DFT results

| compound | symmetry | case | method | remark | lowest Γ-point phonon frequency excluding acoustic modes (imaginary reported as negative) [cm-1] |
|---|---|---|---|---|---|
| Co<sub>5</sub>WSi<sub>4</sub> | P4/mmm, tetragonal | - | PET-OMat-S (machine-learned potential) | - | 67.11 |
| BaCoNi<sub>3</sub>O<sub>8</sub> | R-3m, rhombohedral | - | r²SCAN | - | -466.5 |
| U2W | I4/mmm | - | PBEsol | - | 53.91 |
| NiAl<sub>3</sub> | Pmmm, orthorhombic | +0.8% isotropic strain within the (001) plane | vdW-DF | - | 124.7 |
| Ag<sub>6</sub>Bi<sub>2</sub>SC<sub>4</sub>O<sub>16</sub> | Fd-3, cubic | - | PBEsol | - | -37.18 |
| Ti2SbBi | R-3m | - | PET-OMat-S (machine-learned potential) | - | 109.1 |
| C<sub>4</sub>O<sub>2</sub>Se<sub>4</sub> | P2<sub>1</sub>/c, monoclinic | - | MACE-MPA-0+D3(BJ) (machine-learned potential) | doubtful: it relaxed to a cell whose proportions differ from the given one's by over 8% | 21.91 |
| Ti4VIn3 | I4/mmm | - | PBEsol | - | 96.47 |
| ScSeF | P63mc | - | PET-MAD-S 1.6 (machine-learned potential) | - | 76.57 |
| InGaAs<sub>2</sub> | P3m1, trigonal | at the lattice parameters of InGaP<sub>2</sub> | MACE-MPA-0 (machine-learned potential) | - | 43.75 |
| Sr2Ti2Sb2OF2 | I4/mmm | +1.5% biaxial strain in the (001) plane | PET-OMat-S (machine-learned potential) | - | 58.98 |
| MgScPdNi | F-43m, cubic | - | PBEsol | - | 116.0 |
| Cd<sub>3</sub>Hg<sub>2</sub>SSe<sub>4</sub> | R3m, rhombohedral | - | MACE-MPA-0 (machine-learned potential) | - | 19.27 |
| Pd<sub>2</sub>Pt<sub>2</sub>Si | Cmmm, orthorhombic | - | PET-OMat-S (machine-learned potential) | - | 56.98 |
| FeCo4Pt | F-43m | - | r²SCAN | - | 52.51 |
| WRu4Ag3 | I4/mmm | - | PET-OMat-S (machine-learned potential) | - | 71.02 |